{"formula": "ZrSeTe", "sg": "P3m1", "case": "-2.4% biaxial strain in the (0001) plane", "xc": "rev-vdW-DF2", "density of states within about 0.2 eV of the Fermi level [states/eV per atom]": 0.309, "energy relative to the unstrained cell [meV/atom]": 11.13, "mean in-plane stress, positive in tension [GPa]": -2.559}
{"formula": "monoclinic MoP2", "sg": "C2/m", "xc": "DFT-PBEsol", "density of states within about 0.2 eV of the Fermi level [states/eV per atom]": 0.219, "shear modulus (Hill average) [GPa]": 126.6, "Young's modulus (Hill average) [GPa]": 312.4, "Poisson's ratio (Hill average)": 0.234, "longitudinal speed of sound in a polycrystal [km/s]": 7.719, "transverse speed of sound in a polycrystal [km/s]": 4.550}
{"formula": "cubic YNi4Cd", "sg": "F-43m", "case": "(001) plane strained biaxially by +0.5%", "xc": "DFT (LDA)", "density of states within about 0.2 eV of the Fermi level [states/eV per atom]": 0.787}
{"formula": "monoclinic SeTe", "sg": "C2/m", "case": "(001) plane strained biaxially by -1%", "xc": "r2SCAN+rVV10", "density of states within about 0.2 eV of the Fermi level [states/eV per atom]": 0.260, "mean Fermi velocity [10⁵ m/s]": 8.152}
{"formula": "hexagonal CaMnPH", "sg": "P6_3mc", "xc": "DFT (LDA)", "remark": "not the ground state", "density of states within about 0.2 eV of the Fermi level [states/eV per atom]": 0.541, "largest spin moment on one atom [μB]": 0.000}
{"formula": "tetragonal Cr8Ru", "sg": "I4/mmm", "xc": "DFT-PBEsol", "density of states within about 0.2 eV of the Fermi level [states/eV per atom]": 0.994}
{"formula": "trigonal Ta3TiC2Ge2", "sg": "P3m1", "xc": "DFT-r2SCAN", "density of states within about 0.2 eV of the Fermi level [states/eV per atom]": 0.424, "shear modulus (Hill average) [GPa]": 94.45, "Young's modulus (Hill average) [GPa]": 245.7, "elastic constant C11 [GPa]": 279.4, "elastic constant C12 [GPa]": 158.6, "elastic constant C13 [GPa]": 164.9}
{"formula": "tetragonal TaV7", "sg": "I4/mmm", "case": "under 12 GPa", "xc": "DFT-r2SCAN", "density of states within about 0.2 eV of the Fermi level [states/eV per atom]": 1.569}
{"formula": "hexagonal Pt2Al", "sg": "P6_3/mmc", "xc": "DFT-r2SCAN", "density of states within about 0.2 eV of the Fermi level [states/eV per atom]": 0.293}
{"formula": "trigonal Pr2O2Te", "sg": "P-3m1", "xc": "DFT-r2SCAN", "remark": "doubtful: the cell isn't fully relaxed", "density of states within about 0.2 eV of the Fermi level [states/eV per atom]": 1.661, "spin polarisation near the Fermi level [%]": 99.95, "largest spin moment on one atom [μB]": 1.910}
{"formula": "MnP-type PdGe", "case": "(001) plane strained biaxially by -1.2%", "xc": "DFT-PBEsol", "density of states within about 0.2 eV of the Fermi level [states/eV per atom]": 0.253, "energy relative to the unstrained cell [meV/atom]": 2.881, "mean in-plane stress, positive in tension [GPa]": -2.363}
{"formula": "B2 CoGa", "case": "under 15 GPa", "xc": "HISS", "density of states within about 0.2 eV of the Fermi level [states/eV per atom]": 0.225, "mean Fermi velocity [10⁵ m/s]": 4.124}